According to r2SCAN, SrIn2Se4 in I422 has a net moment of 0.00 μB per atom.

According to r2SCAN+rVV10, LaAgBi2 in P4/nmm has a net moment of 0.00 μB per atom.

At the r2SCAN level, L21 ScCu2Al shows an energy of formation of -0.43 eV per atom.

According to HSE06, SrGe4O9 in P321 has a computed band gap of 5.22 eV.